Formula, Symmetry, System, Functional, Result
Zn2Au, #71, with the lattice vectors of AuAg2, optB88-vdW, N(E) within ~0.2 eV of EF 0.331 states/eV per atom
Ru2CoNi2Al3, R3m, +2% uniaxial strain along [1-100], r²SCAN, average volume per atom 12 Å^3/atom